When Rh5CuAl4 (P4/mmm) is calculated with DFT-HSE06 (remark: doubtful: it includes the strain energy of another functional's geometry), the formation energy from the elements is -1.12 eV atom⁻¹. We ran DFT-r2SCAN on La2Rh2Pd (No. 127) and found that its formation energy from the elements is -0.72 eV atom⁻¹. We ran PET-OMat-S (machine-learned potential) on the V_Rh^{0} defect in MgTaRh2 (No. 139) (32-atom cell, from the pure elements) and found that its defect formation energy is 2.57 eV. When the V_Sc^{0} defect (4-fold site) in MgYSc4Se8 (No. 160) (28-atom cell, from the pure elements) is calculated with DFT (LDA) (remark: doubtful: it includes the strain energy of another functional's geometry), the defect formation energy is 3.03 eV. We ran TASK on HfZrBi(100) surface (No. 62) (11.2 Å film) and found that its work function φ is 2.66 eV. When KNa2CrO4 (No. 121) is calculated with DFT-HSE06, the electronic density of states near the Fermi level (within about 0.4 eV) is 0.000 states/eV per atom and the largest atomic spin magnetic moment is 0.837 μ_B. We ran DFT-HSE06 on the (11-20) surface of InAlPSb (R3m) (8.4 Å film) and found that its theoretical minimum direct band gap is 1.770 eV. When ordered Ta0.625Nb0.375N (No. 38) is calculated with r2SCAN+D3(BJ)+SOC, the average volume per atom is 10.5 Å³/atom. We ran r2SCAN+rVV10 on the (11-20) surface of PbSnO3 (R-3c) (11.6 Å film) and found that its γ_surf is 1.46 J m-2. When FePd6Hg (No. 123) is calculated with DFT-PBEsol, the average volume per atom is 14.9 Å³/atom. When the (11-20) surface of Na2Li2SrP2 (R-3m) (4.4 Å film) is calculated with SevenNet-l3i5 (machine-learned potential), the γ_surf is 0.49 J m-2. When D022 WNi3(100) surface (8.9 Å film) is calculated with MACE-MPA-0 (machine-learned potential), the γ_surf is 2.89 J m-2. When the Ni_Al^{0} defect (9-fold site) in La3NiAl5 (No. 157) (27-atom cell, from the pure elements) is calculated with DFT-PBEsol, the defect formation energy is -0.13 eV. We ran HISS on BeGeSb2(110) surface (No. 122) (8.2 Å film) and found that its theoretical minimum direct band gap is 1.263 eV. When Ba2HfSe4 (No. 11) is calculated with DFT-HSE06, the theoretical largest spacing between adjacent energy levels near the Fermi level is 2.960 eV and the theoretical energy separation between the highest filled and lowest empty states is 2.960 eV. We ran DFT-r2SCAN on the Zn_Hg defect in AgCuHgSiSe4 (No. 82) (1 in 4) and found that its ΔE_sub is -0.80 eV. We ran MACE-MPA-0 (machine-learned potential) on Cu4Ga3FeS8 (No. 5) and found that its formation energy from the elements is -0.52 eV atom⁻¹. We ran DFT-PBEsol on Fe3CoNi6 (No. 11) and found that its average volume per atom is 10.6 Å³/atom. We ran rMS-RPBEl on the Li_Ga defect in Ca2GaAl2 (No. 12) (1 in 6) and found that its electronic density of states near the Fermi level (within about 0.4 eV) is 0.490 states/eV per atom. When the Sb_Sn defect in Y5Sn3 (No. 193) (1 in 12) is calculated with DFT-HSE06, the electronic density of states near the Fermi level (within about 0.4 eV) is 0.474 states/eV per atom. We ran optPBE-vdW on the Pd_Pt defect in PtTe5 (No. 65) (1 in 6) (remark: doubtful: it includes the strain energy of another functional's geometry) and found that its ΔE_sub is -0.08 eV. When the Ni_Cu defect in NbCo2Cu (No. 225) (1 in 8) is calculated with LAK, the electronic density of states near the Fermi level (within about 0.4 eV) is 0.561 states/eV per atom. We ran DFT-r2SCAN on Cs3K2NaAs2 (No. 12) (remark: doubtful: the gap is so narrow that the bands may be crossed or inverted) and found that its theoretical E_gap is 0.04 eV. We ran DFT-HSE06 on a neutral P vacancy (site 1 of 2) in In2PSb (P-3m1) (36-atom cell, from the pure elements) (remark: doubtful: it includes the strain energy of another functional's geometry) and found that its defect formation energy is 0.73 eV. When the (001) surface of Ni6Cu5Al (Immm) (5.3 Å film) is calculated with vdW-DF2 (remark: doubtful: it includes the strain energy of another functional's geometry), the γ_surf is 1.33 J m-2. When Sc4TaS2 (No. 63) is calculated with TPSS (remark: doubtful: it includes the strain energy of another functional's geometry), the formation energy from the elements is -0.88 eV atom⁻¹. We ran DFT-PBEsol on TlHF2(100) surface (No. 140) (14.6 Å film) and found that its γ_surf is 0.15 J m-2. When the Pt_Ti defect in hcp Ti (1 in 36) is calculated with DFT-PBEsol, the ΔE_sub is -1.66 eV. We ran vdW-DF2 on the Co_Cr defect in YbCr4Al8 (No. 139) (25% Co) (remark: 4f moments left out) and found that its electronic density of states near the Fermi level (within about 0.4 eV) is 0.738 states/eV per atom, its spin polarisation of the electronic states near the Fermi level is 0.29 %, its total spin moment per cell is 3.797 μ_B and its largest atomic spin magnetic moment is 1.919 μ_B. When the Ba_Sr defect in Sr2SnO4 (No. 138) (1 in 8) is calculated with optB86b-vdW (remark: doubtful: it includes the strain energy of another functional's geometry), the ΔE_sub is 0.18 eV. When the Pd_Cu defect (site 3 of 3) in Ti3Cu4Al (No. 25) (1 in 16) is calculated with DFT-HSE06, the electronic density of states near the Fermi level (within about 0.4 eV) is 0.435 states/eV per atom. We ran DFT-HSE06 on LaScNiS3(010) surface (No. 11) (5.6 Å film) and found that its theoretical minimum direct band gap is 0.444 eV.